First-principles data

- α-quartz SiO2 in P3_221, #154, pair made of a native O interstitial and C at the Si position, charge -1, spin 1/2, about C1 symmetry, nucleus: O with 2 Si at 1.58 to 1.71 Å, 2.34 Å from the atom with the most spin: r2SCAN on HSE06 geometries (remark: this charge is never the stable one; in a test radical the isotropic part was over 25% off the all-electron value) isotropic ¹⁷O hyperfine coupling a -18.4 MHz, axial ¹⁷O hyperfine coupling b (A∥ = a + 2b) -8.18 MHz